| formula | space group | theory | remark | calculated band gap [eV] |
|---|---|---|---|---|
| MnRu5Si4 | P4/mmm | r²SCAN+SOC | not the ground state | 0.0 |